DFT results

aqueous complexation of the [Cu(C₂H₄NO₂)(H₂O)₄]⁺ cation by the C₂H₄NO₂⁻ anion to produce [Cu(C₂H₄NO₂)₂(H₂O)] + 3 H₂O, ligand, in any protonation state: glycinate / ωB97M-V/C-PCM//B3LYP-D4 with no outer waters (remark: the same calculation in ωB97M-V/SMD missed its lab check) / log10 of the stability constant at 25 °C: 19.5
binding of Cl⁻ to [Co(H₂O)₆]²⁺ in aqueous solution to form [CoCl(H₂O)₅]⁺ and H₂O / PBE0-D3(BJ)/SMD//B3LYP-D4 with no outer waters (remark: the same calculation in ωB97M-V/SMD missed its lab check; the method's mean absolute error on like measurements is 8.8 log units) / log10 of the stability constant at 25 °C: 7.8